DFT results

Ga3InTe2Se2 (R3m, no. 160) was studied in LDA, where its formation energy equals -0.39 eV atom⁻¹.
Lu2SbTe (P4/mmm, no. 123) was studied in LDA, where its formation energy equals -1.15 eV atom⁻¹.
Sc2Ru3Pt (R-3m) was studied in LDA (remark: doubtful: it includes the strain energy of another functional's geometry), where its formation energy equals -0.50 eV atom⁻¹.
HgPb6S6Se (R3m, no. 160) was studied in r2SCAN+rVV10, where its formation energy equals -0.44 eV atom⁻¹.
Within HSE06, AlGe (P-1, no. 2) (remark: doubtful: it includes the strain energy of another functional's geometry) is found to have a formation energy of 0.04 eV atom⁻¹.
Within MACE-MPA-0+D3(BJ) (machine-learned potential), In2TeSe (R3m, no. 160) is found to have a formation energy of -0.37 eV atom⁻¹.
Mg3PbTeSSe2 (Cm, no. 8) was studied in PBEsol+D3(BJ), where its formation energy equals -0.89 eV atom⁻¹.
Within r2SCAN, InAgFr2Cl6 (Fm-3m, no. 225) is found to have a formation energy of -1.66 eV atom⁻¹.
SrPbBa2O4 (P4/mmm, no. 123) was studied in SevenNet-l3i5 (machine-learned potential), where its formation energy equals -2.14 eV atom⁻¹.
Si2Se3 (R-3m) was studied in HSE06 (remark: doubtful: it includes the strain energy of another functional's geometry), where its formation energy equals -0.18 eV atom⁻¹.
TiMoSiC3 (P3m1) was studied in PBEsol, where its formation energy equals 0.09 eV atom⁻¹.
K2NaI3 (P-3m1, no. 164) was studied in PBEsol, where its formation energy equals -1.55 eV atom⁻¹.
Within r2SCAN, MgLa2InN (P4/mmm) is found to have a formation energy of -0.90 eV atom⁻¹.
Within SevenNet-0 (machine-learned potential), CoCu2SiSe4 (Fmm2, no. 42) is found to have a formation energy of -0.23 eV atom⁻¹.
CuRu (Pmma, no. 51) was studied in mBEEF (remark: doubtful: it includes the strain energy of another functional's geometry), where its formation energy equals 0.30 eV atom⁻¹.
CuW5 (P4/mmm, no. 123) was studied in MACE-MPA-0 (machine-learned potential), where its formation energy equals 0.21 eV atom⁻¹.
Within PBEsol, Ga2InSe2 (R3m, no. 160) is found to have a formation energy of -0.33 eV atom⁻¹.
Within HSE06, SrVNO2 (P4mm) is found to have a formation energy of -2.21 eV atom⁻¹.
Within PET-OMat-S (machine-learned potential), Hf2CuP3 (P-4m2, no. 115) is found to have a formation energy of -0.76 eV atom⁻¹.
In2BP3 (I-4m2) was studied in PBEsol, where its formation energy equals 0.05 eV atom⁻¹.
AlVGe (P4/nmm) was studied in optPBE-vdW, where its formation energy equals -0.24 eV atom⁻¹.
Within PET-MAD-S 1.6 (machine-learned potential), W2PtPd3 (Pmm2) is found to have a formation energy of -0.12 eV atom⁻¹.
CsNa2SbSe4 (I-42m) was studied in r2SCAN+SOC, where its formation energy equals -0.95 eV atom⁻¹.
Within LDA, HfSe5 (Cmcm, no. 63) (remark: doubtful: it includes the strain energy of another functional's geometry) is found to have a formation energy of -0.68 eV atom⁻¹.
Within PBEsol, Na2MgZnB2N4 (C222) is found to have a formation energy of -0.50 eV atom⁻¹.
V4IBr7 (P3m1, no. 156) was studied in BEEF-vdW (remark: not the ground state), where its formation energy equals -1.02 eV atom⁻¹.
Pt2Zr2GeSi (R3m, no. 160) was studied in WC (remark: doubtful: it includes the strain energy of another functional's geometry), where its formation energy equals -1.04 eV atom⁻¹.
PtAsO2F6 (Cmmm) was studied in rev-vdW-DF2 (remark: doubtful: it includes the strain energy of another functional's geometry), where its formation energy equals -1.08 eV atom⁻¹.
Within HSE06, Al4InSb4As (Cm, no. 8) is found to have a formation energy of -0.32 eV atom⁻¹.
Within PET-OMat-S (machine-learned potential), Sc4AsP2Te (Cmmm) is found to have a formation energy of -1.36 eV atom⁻¹.
AgH4MoNSe4 (I-4, no. 82) was studied in vdW-DF-C09, where its formation energy equals -0.33 eV atom⁻¹.
GaY2C (R-3m, no. 166) was studied in rMS-RPBEl (remark: doubtful: it includes the strain energy of another functional's geometry), where its formation energy equals -0.43 eV atom⁻¹.